- AlB2-type zirconium diboride, dilute Cr solute: r²SCAN E_sol(Cr_Zr) 0.19 eV, solution energy of Cr on the Zr site at saturation 1.32 eV, ΔV per Cr-for-Zr substitution -4.7 Å3, binding energy between a vacancy and substitutional chromium on the zirconium site 0.31 eV